First-principles data

## elemental silicon, interstitial Nb, lowest-energy structure taken separately for each charge
DD-r2SCAN results
remark: the spin is unsure
isotropic elastic dipole in charge state +1 with the Fermi level at the VBM (positive for lattice expansion): 6.2 eV